DFT results

Cs2CoRhS4 [Imm2] / AM05 (remark: doubtful: it includes the strain energy of another functional's geometry) / E_f: -0.74 eV per atom
tetragonal TiScY [I4mm] / RPA@r²SCAN (remark: doubtful: it includes the strain energy of another functional's geometry) / E_f: 0.17 eV per atom
rhombohedral Al3PtTi2 [R-3m] / HSE06 / E_f: -0.73 eV per atom
orthorhombic AlZn2Au3 [Cmmm] / PBEsol+D3(BJ) (remark: doubtful: it includes the strain energy of another functional's geometry) / E_f: -0.28 eV per atom
cubic Al6CuRh [Fm-3m] / HSE06 / E_f: -0.29 eV per atom
KLiWO4 [I-4] / r²SCAN / E_f: -2.41 eV per atom
rhombohedral AuBa2N [R-3m] / PBEsol+D3 / E_f: -0.55 eV per atom
rhombohedral Hf2CSe [R-3m] / r²SCAN / E_f: -1.26 eV per atom
KNaGa2Si2 [P4mm] / r²SCAN / E_f: -0.07 eV per atom
Ti2NbZn3 [P4/mmm] / SevenNet-0 (machine-learned potential) / E_f: -0.22 eV per atom
K3RbSn2As4 [Cm] / LDA (remark: doubtful: it includes the strain energy of another functional's geometry) / E_f: -0.40 eV per atom
tetragonal ZnPb3Se4 [P4/mmm] / LDA (remark: doubtful: it includes the strain energy of another functional's geometry) / E_f: -0.39 eV per atom
Au3Si [P63/mmc] / r²SCAN-L / E_f: 0.25 eV per atom
Ca2CdSeO6 [R-3] / PBEsol / E_f: -1.82 eV per atom
cubic HfS2 [Fd-3m] / PET-OMAD-S (machine-learned potential) / E_f: -1.60 eV per atom
monoclinic Mo2H [C2/m] / r²SCAN / E_f: 0.13 eV per atom